First-principles data

| formula | space group | system | theory | result | observed |
|---|---|---|---|---|---|
| tetragonal scheelite BiVO4 | I41/a | +2% biaxial strain in the (001) plane, other dimensions held | DD-r2SCANH | computed minimum direct energy gap 3.725 eV | - |
| B2 AlPd | Pm3̄m, No. 221 | - | HSE | E_f -1.0 eV atom⁻¹ | AlPd (phase not stated): formation enthalpy = -185 kJ/mol, or -0.958 eV/atom |
| GaScZr | P4/nmm, No. 129 | - | optB86b-vdW | mean atomic volume 20 Å³ per atom | - |
| GeNbRh | F4̄3m, No. 216 | +0.5% uniaxial strain along [110] | GGA-PBEsol | lowest zone-center optical phonon frequency (negative if imaginary) 201.4 1/cm | - |